gaseous [FeBr2]2 by ωB97M(2)//PBE0-D3(BJ) (remark: a ground state's spin is unsure) -> energy of the nonet relative to the singlet 11.4 kJ/mol